Computed values

MgPt2Al (P4/mmm)
functional: r2SCAN
mean atomic volume: 15.0 Å3/atom

RbNi(CN)2Br (I4/mmm)
functional: r2SCAN
Rb 4p orbital occupancy per atom: 6.0
normalized first moment of the occupied Rb 4p projected density of states about the VBM: -10.54 eV
Ni 3d orbital occupancy per atom: 8.4
normalized first moment of the occupied Ni 3d projected density of states about the VBM: -2.18 eV
C 2p orbital occupancy per atom: 2.5
normalized first moment of the occupied C 2p projected density of states about the VBM: -4.64 eV

BaSiH6 (R-3m)
functional: r2SCAN
main component Vzz of the EFG tensor at H: 0.99 ×10²¹ V/m²
EFG asymmetry parameter η at the H site: 0.26
H NQCC (absolute value): 0.069 MHz
maximum hydrogen nuclear quadrupole resonance (NQR) frequency: 0.056 MHz

Nd2Ni7P4 (Pmn21)
functional: r2SCAN
reflectivity for light of wavelength 450 nm: 41 %
reflectivity for light of wavelength 550 nm: 45 %
reflectivity for light of wavelength 633 nm: 49 %
reflectivity for light of wavelength 650 nm: 50 %

YAuSe2 (Pc)
functional: HSE06
calculated band gap: 1.09 eV

Eu2SiO3Cl2 (I4/m)
functional: r2SCAN
shear modulus of elasticity: 24.6 GPa
Young's modulus (Y): 65.4 GPa
Poisson ratio (ν): 0.33
theoretical density: 5.08 g/cm³
bulk modulus (K): 62.9 GPa
universal anisotropy: 0.88

Mg5In3 (Cmmm)
functional: r2SCAN
In 5s partial density of states at the Fermi level per eV per In atom: 0.085
In 5p partial density of states at the Fermi level per eV per In atom: 0.53

Fe5Pt4 (I4/mmm)
functional: r2SCAN
average Bader charge of Fe: 0.61 e
average Bader charge of Pt: -0.76 e

Hf2Zr2Al3 (P6/mmm)
functional: r2SCAN
elastic stiffness constant C11: 243 GPa
elastic stiffness constant C12: 43.9 GPa
elastic stiffness constant C13: 61.9 GPa
elastic stiffness constant C33: 223 GPa
elastic stiffness constant C44: 83.1 GPa

ordered LaGa0.5Al1.5 (Fmmm)
functional: r2SCAN
mean imaginary part of the interband dielectric function from 800 to 2500 nm: 16

LaNbNi2Sn2 (Pmn2_1)
functional: r2SCAN
formation energy per atom: -0.49 eV atom⁻¹

MgHf4Pd15 (P4/mmm)
functional: r2SCAN
density of states at the Fermi level: 0.21 per eV per atom